Simulation summary

r2SCAN on r2SCAN+rVV10 geometries gives a surface Zn atom (bonded to 3 O, and to N of the adsorbate; 1.1 Å below the adsorbate-free surface's top heavy atom) beside the adsorbed product of the step O-H* + Zr(NMe2)4 → O-Zr(NMe2)3* + HNMe2 on hydroxylated wurtzite ZnO(0001), with 5.6 bridging OH per nm² (coverage 0.92 per nm²) (remark: the slab has an unscreened polarization field; the product may have lower forms) a Zn Bader charge (ground state) of 1.24 e and a net Bader charge of the core-ionized zinc atom, core-hole charge included of 1.81 e.
binary-encounter-Bethe (BEB) theory on Hartree-Fock orbitals with an ωB97M-V threshold gives gaseous H2S (name: hydrogen sulfide) (remark: not checked against measurements) a total ionisation cross section σ_ion for 12 eV electrons of 0.261 Å², a total ionisation cross section σ_ion for 15 eV electrons of 0.840 Å², a total ionisation cross section σ_ion for 20 eV electrons of 1.98 Å², a total ionisation cross section σ_ion for 30 eV electrons of 3.40 Å², a total ionisation cross section σ_ion for 50 eV electrons of 4.39 Å² and a total ionisation cross section σ_ion for 70 eV electrons of 4.47 Å².
DFT-LDA gives Hf0.5Zr0.5O2:La (Pca2₁, 6.25% cation-site substitution, 1.56% of O sites vacant for charge balance) ((001) growth plane, +1% biaxial strain, disorder represented by a single quasi-random Hf15Zr15La2O63 supercell) (remark: not checked against measurements) an a-axis lattice constant of 5.277 angstrom, a lattice parameter b of 5.072 angstrom and a lattice constant c of 5.024 angstrom.
r2SCAN+rVV10 predicts that an isolated slab with 8 metal-atom layers built from bulk ferroelectric Pca21 ZrO2 in the (011) orientation (polar c axis, 1 O replaced by 2 Cl apiece on each surface per 38 Å² cell, faces labeled by the as-cut polarization) (remark: not checked against measurements; the film left that phase as it relaxed, and what it became depends on the search) has an interlayer relaxation between cation layers 1 and 2 relative to the bulk (numbered from the positive polar surface) of -14.9 %, an interlayer relaxation between cation layers 2 and 3 relative to the bulk (numbered from the positive polar surface) of 9.7 %, an interlayer relaxation between cation layers 3 and 4 relative to the bulk (numbered from the positive polar surface) of -4.4 %, an interlayer relaxation between cation layers 4 and 5 relative to the bulk (numbered from the positive polar surface) of 4.3 %, an interlayer relaxation between cation layers 5 and 6 relative to the bulk (numbered from the positive polar surface) of -4.4 % and an interlayer relaxation between cation layers 6 and 7 relative to the bulk (numbered from the positive polar surface) of 9.6 %.
DFT (r2SCAN) predicts that a Ga atom (bonded to 4 O; 3.72 Å from the defect) at an O vacancy (charge +2; the missing O was bonded to 3 In and 1 Zn; nearest metals In at 2.4 Å, In at 2.4 Å, In at 2.5 Å, Zn at 2.5 Å and Zn at 3.2 Å) in a-In–Ga–Zn–O with cation ratio In:Ga:Zn = 4:1:1 (remark: not checked against measurements; a learned potential made the glass; without the cell's charged background, about 0.2 eV higher per unit of positive charge; with the core hole its sign may differ) has an initial-state Ga 1s core-level shift (CLS) from the mean Ga binding energy in the defect-free film of 0.10 eV and a Ga 1s binding energy shift in the initial-state approximation, relative to the same atom without the defect of -0.11 eV.
DFT (r2SCAN) gives O-site N in amorphous Ga-Zn mixed oxide ([Ga]:[Zn] = 5:1) (charge +1, as N bonded to an O, with O bonded to Ga at 1.90 Å, Ga at 1.92 Å, Zn at 2.48 Å, and N bonded to Ga at 1.84 Å, Zn at 1.96 Å, Zn at 1.98 Å) (remark: a learned potential made the glass) an O–N bond distance of 1.490 angstrom, a highest harmonic LVM wavenumber of the defect in a rigid host of 909 cm⁻¹, a Bader charge of that O of -0.94 e and a Bader charge of that N of -0.89 e.
hybrid DFT (HSE06) predicts that an O vacancy in an Mo(110)/monoclinic HfO2(010)/Mo(110) stack with 5.6 more O per nm² (3-fold Hf-coordinated site in m-HfO2, 4.7 Å from the electrode's outermost plane at interface 2, 9.4×10¹³ cm⁻²) (remark: one site in one model; not checked against measurements) has an E_f(EF,electrode) relative to molecular O2 of 6.41 eV, an energy cost of moving oxygen from this site to an interstitial site deep in the electrode (negative when favourable) of 5.90 eV and a ΔE_seg of O from this site to the nearer interface (negative = favourable) of 2.64 eV.
a collision-limit estimate on CCSD(T)//PBE0-D3(BJ) predicts that the gas-phase reaction MnCp(C2H4)(CO)2 → MnCp(C2H4)(CO) + CO (remark: not checked against measurements) has a log10 of the upper limit to the high-pressure-limit rate constant (s⁻¹) at 200 °C of 0.6, a log10 of the upper limit to the high-pressure-limit rate constant (s⁻¹) at 300 °C of 3.8 and a log10 of the upper limit to the high-pressure-limit rate constant (s⁻¹) at 400 °C of 6.1.